Computed values

HSE06 hybrid DFT predicts that vaterite-type erbium orthoborate [C2/c] (remark: 4f moments left out) has a net moment of 0.00 μB/atom.

r2SCAN+rVV10 predicts that orthorhombic GaPdY [Pnma] has a net moment of 0.00 μB/atom.